DFT (PBEsol) predicts that Rh2AgIn3 (P4/mmm) has a B_0 of 127 GPa.

DFT (PBEsol) gives K₂Pd₂PtTe₄ (C2/m, No. 12) a B_0 of 18 GPa.

MACE-MPA-0 (machine-learned potential) predicts that HfZn₅ (Cmmm, No. 65) has a B_0 of 99 GPa.

HSE06 hybrid DFT gives MgLa₂InN (P4/mmm, No. 123) a B_0 of 72 GPa.